Computed values

[WC] orthorhombic germanium diselenide (space group Fdd2): average volume per atom = 28 Å^3/atom